Computed values

| compound | case | functional | ground-state Bader charge of Hf [e] | QTAIM charge of Hf in the presence of the core hole, including the hole's charge [e] |
|---|---|---|---|---|
| clean (-111) face of HfO2 in the monoclinic phase | surface Hf atom (bonded to 6 O and H; 1.4 Å below the adsorbate-free surface's top heavy atom) beside intact adsorbed SiHMe3, coverage 0.76 × 10¹⁴ cm⁻² | r²SCAN on r²SCAN+rVV10 geometries | 2.60 | 2.73 |